crystal & symmetry & case & method & remark & result \\
\hline
C10H10F6ClN2P & C2/m, #12 & +1.5% shear strain between [100] and [010] & DD-RSH-CAM & doubtful: the differences between the cells may be largely numerical noise or rounding & calculated energy band gap 7.64 eV \\
FePtTa3 & Cmme, #67 & - & r²SCAN & - & V/N 16.3 Å³/atom \\
UAu2Si2 & P4/nmm & - & r²SCAN & not the ground state & magnetic moment 0.55 μB per atom \\
AuNiPtZn & P4/mmm, #123 & spins ferromagnetic & optPBE-vdW & - & calculated energy band gap 0.00 eV \\